According to DFT-r2SCAN, neutral H in an interstitial position (Hᵢ) in tetragonal Zr₅Cu₃ intermetallic [P4/mmm] (32-atom host supercell) (remark: doubtful: the cells may differ in a second way, such as a distortion that only some of them made, so their differences needn't come from the stated change) has a largest displacement of a host atom of 0.298 Å. According to PBEsol+D3(BJ), tetragonal HgBaAsF(100) [P4/nmm] (slab thickness = 6.7 Å) has an ionization potential of 3.20 eV. According to MS-PBEl, orthorhombic Sc₃SiSe₂(001) [Immm] (slab thickness = 11.5 Å) has an average DOS within approximately ±0.2 eV of the Fermi level of 0.401 states/eV per atom. At the rev-vdW-DF2 level, the (100) surface of arsenopyrite-type RhP2 [P21/c] (15.8 Å film) (remark: doubtful: it includes the strain energy of another functional's geometry) shows a specific surface energy of 1.37 J m-2. At the DFT-HSE06 level, triclinic Ga₄Ag₄Se₃S₅ [P1] shows a cell volume per atom of 23.0 Å^3/atom. At the vdW-DF-cx level, monoclinic CuBeSeTe [Cc] (remark: doubtful: it includes the strain energy of another functional's geometry) shows a mixing energy relative to Be₂SeTe and Cu₂SeTe in the I4̄2d structure of 44.16 meV/atom. According to DFT-PBEsol, orthorhombic Ca₂MgSbBi(100) [Cmc2₁] (slab thickness = 9.4 Å) has an ionization potential of 3.78 eV. According to DFT-PBEsol, the (010) surface of HgZn2Te3 [Cc] (13.2 Å film) has an electron affinity of 3.95 eV.